Computed values

| compound | theory | remark | result |
|---|---|---|---|
| Mo-doped 2H-WSe2 monolayer (free-standing) with Mo replacing W and a neighbouring adsorbed H atom | DFT-HSE06 | the same atoms are lower as another defect; not checked against measurements | formation energy when neutral (from bcc Mo, H2 gas and bcc W) 1.43 eV |
| isolated antimony adatom on an unsupported 2H-MoS2 monolayer | DFT-HSE06 | not checked against measurements | formation energy in the neutral charge state (μ_Sb from bulk Sb) 2.46 eV |
| free-standing 1T-ZrSe2 monolayer with Ti at the Zr site | DFT-HSE06 | not checked against measurements | formation energy when neutral (from hcp Ti and hcp Zr) 0.98 eV |
| Al_Te defect in a free-standing 2H-MoTe2 monolayer | rev-vdW-DF2 | not checked against measurements | formation energy when neutral (from fcc Al and solid Te) 2.12 eV |
| free-standing ML h-BN containing the Sn_B–H adatom complex | rev-vdW-DF2 | depends on the cell's size; a lower bound, as the guest's own compounds aren't counted; not checked against measurements | formation energy when neutral (B-rich, with Sn from α-Sn and H from H2 gas) 4.02 eV; formation energy when neutral (N-rich, with Sn from α-Sn and H from H2 gas) 1.47 eV |
| molybdenum interstitial embedded in the layer of an unsupported 2H-MoSe2 monolayer | DFT-HSE06 | the same atoms are lower as another defect; not checked against measurements | formation energy of the neutral defect relative to bulk bcc Mo 4.46 eV; energy of formation when neutral, molybdenum-rich environment 4.46 eV; energy of formation when neutral, selenium-rich environment 6.77 eV |
| Fe on W's site beside an adatom of H in free-standing monolayer 2H-WS2 | rev-vdW-DF2 | not checked against measurements | formation energy when neutral (from bcc Fe, H2 gas and bcc W) 2.98 eV |
| Sb on Ga's site in free-standing monolayer GaS | rev-vdW-DF2 | not checked against measurements | E_f (q = 0) vs. solid Sb and solid Ga 2.60 eV |